r2SCAN ΔSCF on r2SCAN+rVV10 geometries gives a surface Ga atom (bonded to 3 O, and to Cl of the adsorbate; 0.1 Å above the adsorbate-free surface's top heavy atom; Ga-O 1.77 to 1.91 Å, Ga-adsorbate Cl 2.31 Å; one of 2 alike) beside reacted HfCl4 (split into Cl3Hf (on Ga and O) and Cl (on Ga)) on pristine (010) facet of β-phase Ga2O3 (surface concentration Γ = 0.73 nm⁻²) (remark: its lab check passed, but had no case like this; the surface is metastable, as it has a lower form; its calibration, in a metal, may not carry over; other products may be lower) a Ga 2p3/2 core ionization energy (relative to the vacuum level of the surface with no adsorbate, calibrated using one experimental peak) of 1123.25 eV.